DFT results

Formula; Symmetry; Functional; Remark; Result
Hf4Al2CB; P-3m1; r²SCAN+rVV10; doubtful: it includes the strain energy of another functional's geometry; energy of formation -0.6 eV/atom
ZrGa2Ge; I4/mmm; r2SCAN; -; "lattice constant a 3.867 Å; lattice constant c 9.273 Å; density 7.264 g/cm³; mean distance to the nearest neighbour 2.734 Å"
tetragonal Al2Co3Ta; P4/mmm, no. 123; HSE06; -; calculated band gap 0.0 eV
monoclinic LaO4Rb2Y; P2/m, no. 10; SCAN; -; hole mass (harmonic mean over directions) 1.143 m_e